Calculated properties

## underdense amorphous InGaZnO$_4$ of density 4.75 g/cm³, O atom (bonded to 1 In and 2 Ga; to 2 In and 1 Ga without the defect; 3.74 Å from the defect) at interstitial H (charge +1; as a hydroxyl; nearest metals Ga at 2.2 Å, Zn at 2.3 Å, Zn at 2.4 Å, In at 3.1 Å and Ga at 3.1 Å)
HSE06 on r²SCAN geometries results
remark: such values missed their lab check; a learned potential made the glass; includes a lasting rearrangement of the glass
¹⁷O NMR quadrupolar coupling parameter C_Q: 5.68 MHz

## amorphous indium-gallium oxide (2:1 In:Ga), O atom (bonded to 3 In and 1 Ga; 3.75 Å from the defect) at interstitial H (charge +1; as a hydroxyl; nearest metals Ga at 2.4 Å, In at 2.7 Å, Ga at 2.8 Å, Ga at 3.0 Å and In at 3.2 Å)
HSE06 on r²SCAN geometries results
remark: such values missed their lab check; a learned potential made the glass
¹⁷O NMR quadrupolar coupling parameter C_Q: 2.43 MHz

## amorphous In-Zn oxide (In:Zn = 1:5), O atom (bonded to 4 Zn; 3.54 Å from the defect) at interstitial H (charge +1; as a hydroxyl; nearest metals Zn at 2.4 Å, Zn at 2.4 Å, Zn at 2.4 Å, Zn at 2.5 Å and Zn at 2.5 Å)
r²SCAN results
remark: such values missed their lab check; a learned potential made the glass
¹⁷O NMR quadrupolar coupling parameter C_Q: -1.42 MHz
quadrupolar asymmetry: 0.23

## a-In–Ga–Zn–O with cation ratio In:Ga:Zn = 3:1:2, O atom (bonded to 2 In and 1 Ga; 3.42 Å from the defect) at an O vacancy (charge 0; the missing O was bonded to 1 In and 3 Zn; nearest metals In at 1.7 Å, Zn at 2.0 Å, Zn at 2.3 Å, Zn at 2.5 Å and Zn at 3.4 Å)
HSE06 on r²SCAN geometries results
remark: such values missed their lab check; a learned potential made the glass; it may ionize in a larger cell
¹⁷O NMR quadrupolar coupling parameter C_Q: 5.58 MHz

## a-In–Ga–Zn–O with cation ratio In:Ga:Zn = 4:1:1, O atom (bonded to 3 In and 1 Ga; 3.04 Å from the defect) at interstitial H (charge -1; as a hydroxyl; nearest metals Zn at 2.5 Å, In at 2.8 Å, In at 2.8 Å, Ga at 3.0 Å and Ga at 3.1 Å)
LAK on r²SCAN geometries results
remark: such values missed their lab check; a learned potential made the glass; it may ionize in a larger cell; metals trap two of the electrons, and in HSE06 such forms are almost never as stable as charge +1
¹⁷O NMR quadrupolar coupling parameter C_Q: -1.94 MHz

## amorphous Ga-Zn oxide (Ga:Zn = 1:1), O atom (bonded to 3 Ga and 1 Zn; to 2 Ga and 1 Zn without the defect; 2.72 Å from the defect) at an O vacancy holding one H (charge -1; as H on metal; the missing O was bonded to 2 Ga and 2 Zn; nearest metals Zn at 1.9 Å, Ga at 2.1 Å, Ga at 2.1 Å, Zn at 2.2 Å and Zn at 3.2 Å)
HSE06 on r²SCAN geometries results
remark: such values missed their lab check; a learned potential made the glass; metals trap two of the electrons, and in HSE06 such forms are almost never as stable as charge +1
¹⁷O NMR quadrupolar coupling parameter C_Q: -4.08 MHz

## amorphous In-Ga-Zn oxide (In:Ga:Zn = 1:1:2), O atom (bonded to 4 Zn at 1.95 to 2.07 Å), defect-free, quenched sample 6
r²SCAN with semicore states results
remark: such values missed their lab check; a learned potential made the glass
¹⁷O NMR quadrupolar coupling parameter C_Q: -2.66 MHz

## amorphous indium-gallium oxide (1:1 In:Ga), O atom (bonded to 2 In and 1 Ga at 1.85 to 2.23 Å), non-defective cell, melt-quench realization 3
HSE06 on r²SCAN geometries results
remark: such values missed their lab check; a learned potential made the glass
¹⁷O NMR quadrupolar coupling parameter C_Q: -4.51 MHz